DFT results

## K2Cd in P6/mmm, on the lattice of K2Ag
r2SCAN+SOC results
computed band gap: 0.00 eV

## Hf4SnC2As in P-6m2, No. 187
rMGGAC results
reflectance at 589 nm: 51.18 %
refractive index at 589 nm: 2.892
extinction coefficient at 589 nm: 2.924
refractive index at 193 nm: 1.807
extinction coefficient at 193 nm: 1.902

## Rb2K2Zn2SiGe in Cm, No. 8, Cm ordering, 50% unlike pairs
DFT (r2SCAN) results
formation energy: -0.13 eV per atom

## Sc2Zn5Ga in Amm2, No. 38
MACE-MPA-0 (machine-learned potential) results
remark: without LO-TO splitting
highest zone-center phonon: 202 cm⁻¹

## xenon (Xe) in P63/mmc, No. 194, at p = 1.5 GPa
rVV10 results
bulk modulus: 15 GPa
measured: Xe (solid, Fm-3m) at ambient pressure: bulk modulus = 3.6 GPa (low-temperature solid)

## fluorite americium dioxide
DFT-PBEsol results
lattice constant a: 5.328 Å
density: 12.08 g/cm³
mean distance to the nearest neighbour: 2.307 Å
shortest distance from O to its first shell of neighbours: 2.307 Å
longest distance from O to its first shell of neighbours: 2.307 Å
measured: a = 5.38 Å (fluorite, 298 K), density = 11.68 g/cm³ (cubic, 298 K)

## InAlB2As4 in I-42m
hybrid DFT (HSE06) results
electron effective mass: 0.23 electron masses

## Co6Ga5Ge in Cmmm, no spin
DFT (LDA) results
density of states within about 0.4 eV of the Fermi level: 0.717 states/eV per atom

## Au3In4Sn in P4mm, No. 99
WC results
remark: doubtful
density of states within about 0.2 eV of the Fermi level: 0.385 states/eV per atom

## CaRuC in P4/nmm, No. 129, at p = 6 GPa
AM05 results
volume: 16.6 Å³ per atom

## Ti3VO8 in C222, No. 21, (100) biaxial strain, ε = -1.5%
DFT (r2SCAN) results
magnetic moment: 0.08 μB per atom

## C5H8F4N2O in C2/c, No. 15, (001) biaxial strain, ε = +1.5%
rVV10 results
remark: doubtful
electron effective mass: 2.91 electron masses